Within ωB97X-D3(BJ), gaseous TeOF (name: fluorooxotellurium) is found to have a Hirshfeld charge on Te of 0.58 e, a Hirshfeld charge on O of -0.35 e, a Hirshfeld charge on F of -0.23 e, a Hirshfeld N$_{α}$ − N$_{β}$ for the Te atom of 0.60, a Hirshfeld N$_{α}$ − N$_{β}$ for the O atom of 0.36 and a Hirshfeld N$_{α}$ − N$_{β}$ for the F atom of 0.04.
gaseous TeBr(NH2) (name: amidobromotellurium) was studied in ωB97X-D3(BJ), where its Hirshfeld charge on Te equals 0.22 e, its Hirshfeld charge on Br equals -0.17 e and its net Hirshfeld charge on the amido (NH2) group equals -0.04 e.
Within ωB97X-D3(BJ), gaseous TeH(SH)⁻ (doublet, anion of: hydrido(sulfanyl)tellurium) is found to have a Hirshfeld charge on Te of -0.44 e, a net Hirshfeld charge on the single-atom hydrogen ligand of the central tellurium of -0.04 e, a total Hirshfeld charge of the mercapto group of -0.52 e, a Hirshfeld N$_{α}$ − N$_{β}$ for the Te atom of 0.57, an integrated spin density on the monoatomic H ligand of the central Te (Hirshfeld partitioning) of 0.01 and a Hirshfeld spin population on the sulfanyl ligand of 0.42.
gaseous Te(SiMe3)2 (name: bis(trimethylsilyl)tellurium) was studied in ωB97X-D3(BJ), where its Hirshfeld charge on Te equals -0.16 e and its Hirshfeld charge on each trimethylsilyl ligand equals 0.08 e.
gaseous Te(CF3)2⁻ (doublet, anion of: bis(trifluoromethyl)tellurium) was studied in ωB97X-D3(BJ), where its Hirshfeld charge on Te equals -0.24 e, its Hirshfeld charge on each trifluoromethyl ligand equals -0.38 e, its Hirshfeld N$_{α}$ − N$_{β}$ for the Te atom equals 0.50 and its Hirshfeld spin population on each trifluoromethyl ligand equals 0.25.
gaseous TeI3⁻ (singlet, anion of: tellurium triiodide) was studied in ωB97X-D3(BJ), where its Hirshfeld charge on Te equals 0.05 e, its lowest Hirshfeld partial charge on any I atom equals -0.44 e and its highest Hirshfeld charge on any I atom equals -0.16 e.